{"compound": "Te2MoO9", "space_group": "Cmmm", "method": "PBEsol", "remark": "doubtful: it includes the strain energy of another functional's geometry", "formation energy [eV/atom]": -1.22}
{"compound": "Cr2ZrCN2", "space_group": "I4mm", "method": "LDA", "net magnetic moment [μB/atom]": 0.67}
{"compound": "HfSiO4", "space_group": "Cmmm", "method": "SCAN", "mean electron effective mass [m_e]": 0.55}
{"compound": "VCr2MoN4", "space_group": "Pmm2", "method": "PW91", "density of states within about 0.2 eV of the Fermi level [states/eV per atom]": 0.531}